DFT results

Crystal; Symmetry; System; Method; Remark; Result; expt.
Zn2PbSiAs4; I-4; -; strained cells' stresses (r²SCAN); -; longitudinal elastic modulus (AMSET input) 113 GPa; -
Li3Ni5O10; P1; -; r²SCAN+U; -; "mean free path at which the normalized cumulative κph reaches 0.5 at 300 K in r²SCAN+U BTE calculations 27.0 nm; four-phonon scattering fraction for heat-carrying modes at 300 K from the Boltzmann transport equation with r2SCAN+U 6.0 %; increase in κL for isotopically pure versus natural material at 300 K in r2SCAN+U 1.2 %"; -
Sr2Zn3As2O2; I4/mmm; -; ensemble Monte Carlo (on r²SCAN's valleys corrected by HSE06); with imaginary phonons left out; "average electron velocity over the first 50 nm at 20 kV/cm 0.45 10⁷ cm/s; drift velocity of electrons in an electric field of 20 kV/cm 0.492 10⁷ cm/s"; -
Ca₄Se₅Zn (11-20); R3m; -; r²SCAN+rVV10; -; specific surface energy 0.46 J m-2; -
Pb₂SnSrTe₄; R-3m; temperature: 900, bands: hse06, carriers: holes, doping: 19; phonons at Γ and the response to a field (r²SCAN+rVV10); -; "static permittivity entered in the AMSET transport calculation 128.3; effective POP energy 15 meV"; -
La2BiO2; I4/mmm; wavelength: 555, thickness: 200; PBEsol, for the best-conducting or the mean polarisation; -; lowest plasmon energy (best-conducting or mean polarization) 1.85 eV; -
BaDyO₆SbSr; F-43m; -; Meep, on r²SCAN with the gap of HSE06; -; "WGP extinction ratio at 193 nm 3.0 dB; pass-axis transmittance of the wire grid at 193 nm 79 %"; -
FeV₃; Pm-3n; -; r²SCAN; -; color coordinate difference a* − b* -3.8; -
Mn3TeO6; R-3; temperature: 300; HSE06; without scattering by spins; "lattice thermal conductivity (LTC) along the highest-LTC direction, HSE06-BTE, 300 K 3.41 W m-1 K-1; κL,avg (300 K, isotopically pure, BTE, HSE06) 3.33 W m-1 K-1; HSE06 lattice thermal conductivity in the a direction at 300 K from the phonon BTE 3.41 W m-1 K-1; b-axis lattice thermal conductivity at 300 K (HSE06, phonon BTE) 3.41 W m-1 K-1; lattice thermal cond. κ_latt ∥ c (T = 300 K, HSE06, Boltzmann eq.) 3.15 W m-1 K-1"; -
Mg₅Pd₂ (0001); P6₃/mmc; -; r²SCAN; -; specific surface energy 0.88 J m-2; -
B4 zinc(II) oxide; -; -; B3LYP; -; ΔEf -1.67 eV/atom; formation enthalpy -83.7 kcal/mol (zincite, 298 K)
P₄Rh₆Y; P-6; -; r²SCAN; -; magnetic moment per atom 0.00 μB per atom; -
Mo₇Nb₉; Pm-3m; -; r²SCAN; -; ΔEf -0.11 eV/atom; -
InSiTe3; P-31m; -; DD-r²SCANH with spin-orbit coupling; -; computed Eg 0.91 eV; -
Cu₂P₂Sc (10-12); P-3m1; -; r²SCAN; -; E_vac − EF 4.91 eV; -
GeMg₂N₄Sn; Pmn2₁; -; r²SCANh; -; computed Eg 2.69 eV; -